orthorhombic Sc$_{3}$As$_{2}$Se (Immm) by HSE -> density of states within about 0.2 eV of the Fermi level 0.253 states/eV per atom
Y5RhPd4 (P4/mmm), (101) surface, 6.8 Å film by HSE -> calculated band gap 0.00 eV
cubic MgHfPtPd (F$\bar{4}$3m), neutral Pt antisite on the Mg site (Pt$_\text{Mg}$), 32-atom cell, from the pure elements by SevenNet-0 (machine-learned potential) -> formation energy -0.20 eV
cubic TaSn(001) surface (P2$_{1}$3), 8.1 Å film by GGA-PBEsol -> surface energy 1.55 J/m2
rhombohedral MgNi$_{2}$In$_{4}$(10$\bar{1}$1) surface (R$\bar{3}$m), 3.7 Å film by HSE -> calculated band gap 0.00 eV
orthorhombic Cd$_{2}$OS (Pmmn) by MACE-MPA-0 (machine-learned potential) -> formation energy -0.81 eV/atom
tetragonal MoGeSi(100) surface (P4/nmm), 13.6 Å film by optB88-vdW -> work function 4.82 eV
orthorhombic ScZrZn$_{3}$(001) surface (Cmcm), 8.5 Å film by HSE -> calculated band gap 0.00 eV
hexagonal Mg$_{15}$Sb (P$\bar{6}$m2), Ag replacing Mg (Ag$_\text{Mg}$) (site 2 of 5), 1 in 45 by HSE (remark: doubtful: it includes the strain energy of another functional's geometry) -> substitution energy -0.40 eV
hexagonal HfV$_{6}$P$_{4}$ (P$\bar{6}$m2), neutral Hf antisite on the vanadium site (Hf$_\text{V}$) (4-fold site), 33-atom cell, from the pure elements by r2SCAN+SOC (remark: doubtful: it includes the strain energy of another functional's geometry) -> formation energy 1.15 eV
TiSn4Se10 (C2/m), sheet, 2 layers by HSE06+D3 -> ionization energy 6.30 eV
orthorhombic Ag$_{2}$HgSI$_{2}$(100) surface (Cmc2$_{1}$), 13.6 Å film by HSE -> surface energy 0.11 J/m2